SevenNet-l3i5 (machine-learned potential) gives ZnCd$_{5}$SSe$_{5}$ in Cm, No. 8 a bulk modulus B of 48 GPa.
MACE-MPA-0 (machine-learned potential) predicts that CuNiCo in P3m1, No. 156 has a bulk modulus B of 172 GPa.
MACE-MPA-0 (machine-learned potential) predicts that Nb2AsPO10 in P-4m2 has a bulk modulus B of 87 GPa.
PET-OMAD-S (machine-learned potential) gives Nb$_{2}$TaTi$_{3}$C$_{6}$ in P2/m, No. 10 a bulk modulus B of 256 GPa.
MACE-MPA-0 (machine-learned potential) predicts that cubic diamond (C) has a bulk modulus B of 359 GPa. As measured, it has a bulk modulus of 442 GPa (diamond, isothermal).
MACE-MPA-0 (machine-learned potential) gives GaAlSbBi in R3m, No. 160 a bulk modulus B of 50 GPa.
PET-OMat-S (machine-learned potential) gives ordered Al$_{0.5}$Ga$_{0.5}$Sb in P$\bar{4}$m2, No. 115 a bulk modulus B of 48 GPa.
PBEsol predicts that GeSn3Si2N8 in Pm has a bulk modulus B of 148 GPa.
PBE gives HfTa2C3 in P-3m1 a bulk modulus B of 298 GPa.
PET-OMat-S+D3(BJ) (machine-learned potential) gives ordered Sn$_{0.5}$Ge$_{0.5}$S$_{2}$ in P3m1, No. 156 a bulk modulus B of 37 GPa.
rev-vdW-DF2 gives Sc$_{2}$Ge$_{2}$Te$_{5}$ in P$\bar{3}$m1, No. 164 a bulk modulus B of 35 GPa.
PBEsol gives B$_{3}$N$_{2}$P in P3m1, No. 156 a bulk modulus B of 253 GPa.